First-principles data

r2SCAN predicts that Hf-site Au (AuHf) in baddeleyite-type HfO2 (q = -3, Au displaced from the lattice site on relaxation, similar to a vacancy–interstitial complex) has a d(Au–O) for the nearest O atom among the neighbours of Au and of its original site of 1.99 Å, a radial force constant for the shortest Au–O contact (counting O atoms neighbouring Au or its unrelaxed site) of 15.9 eV/Å², a 2nd shortest Au–O distance, counting neighbors of Au and of its unrelaxed position of 2.01 Å, an Au–O bond-stretching force constant k (2nd closest O among the neighbours of Au and of its original site) of 15.2 eV/Å², an Au–O distance for the 3rd nearest O atom among the neighbors of Au and of its initial site of 2.63 Å and a radial force constant for the 3rd shortest Au–O contact (counting O atoms neighbouring Au or its unrelaxed site) of 0.4 eV/Å².